Q: What does r2SCAN meta-GGA give for the Cr<sub>Si</sub> defect in glassy O<sub>66.67</sub>Hf<sub>16.67</sub>Si<sub>16.67</sub> (site-averaged, E<sub>F</sub> at the VBM, referenced to bcc Cr and elemental Si) (remark: the same calculation in HSE06 failed its lab check; a learned potential made the glass)?
A: The defect formation energy (q = +2) is 2.61 eV, the defect formation energy (q = +1) is 2.59 eV, the defect formation energy (q = 0) is 3.45 eV, the defect formation energy (q = -1) is 5.90 eV and the defect formation energy (q = -2) is 9.75 eV.

Q: What does r2SCAN + spin-orbit coupling give for CoNi<sub>14</sub>Al (Amm2)?
A: The magnetocrystalline anisotropy constant is 0.050 MJ/m³ and the magnetocrystalline anisotropy energy is 0.0035 meV per magnetic atom.

Q: What does r2SCAN meta-GGA give for amorphous Nb0.6Hf0.4O2.3 on Si (remark: a learned potential made the glass; this method failed its lab check)?
A: The dielectric layer mass density is 5.550 g/cc and the insulator's high-frequency relative permittivity ε<sub>∞</sub> is 4.080.

Task: estimate the r2SCAN meta-GGA result for Ta3VMn2 (P4/mmm) (remark: The state that began with all its spins parallel has moments of quite other sizes, and lies 4.7 meV per spin above this order in r2SCAN, which is far less than in the model. So its spins don't follow the model, and none of these values can be relied on).
Answer: θ<sub>CW</sub> -133 K

Q: What does r2SCAN + spin-orbit coupling give for n-type carriers in C<sub>4</sub>H<sub>5</sub>LiO<sub>2</sub> (C2/c) (remark: The electrons are so heavy that they may hop rather than move in bands, which the calculation assumes)?
A: The peak thermoelectric power factor per relaxation time at room temperature is 9.1 ×10¹⁰ W/(m K² s), the peak thermoelectric power factor per relaxation time at 600 K is 9.0 ×10¹⁰ W/(m K² s) and the peak thermoelectric power factor per relaxation time at 900 K is 7.6 ×10¹⁰ W/(m K² s).

Q: What does r2SCAN meta-GGA give for Ba<sub>4</sub>Al<sub>5</sub> (P6<sub>3</sub>/mmc)?
A: The Al–Al nearest-neighbor distance is 2.74 Å and the Ba–Al nearest-neighbor distance is 3.52 Å.

Q: What does DD-RSH-CAM give for the Zr<sub>La</sub> defect in double perovskite lanthanum magnesium titanate (remark: further charges may be stable)?
A: The (+1/0) defect level below the bottom of the conduction band is 1.73 eV.

Task: estimate the r2SCAN meta-GGA result for Ba<sub>12</sub>Au<sub>6</sub>In (Im-3).
Answer: total density of states (TDOS) at E<sub>F</sub> 0.76 per eV per atom and bare Sommerfeld coefficient 33.8 mJ/(mol K²)